Calculated properties

the Ti8BiO7 (010) surface [Cmmm, #65] (outermost layer BiTi2O, subsurface 2 O) was studied in r2SCAN, where its work function equals 2.93 eV.

Within HSE06, the AuYBaTeSe2 (010) surface [Cmcm, #63] (outermost layer Ba, subsurface 2 Se, from the bulk band edges) is found to have an ionization energy of 2.73 eV.